DFT results

With r²SCAN+SOC, we obtain for a (110)-oriented ordered Ta0.6Nb0.4W surface [P2/m] (7.1 Å film) (remark: doubtful) an average DOS within approximately ±0.2 eV of the Fermi level of 0.869 states/eV per atom.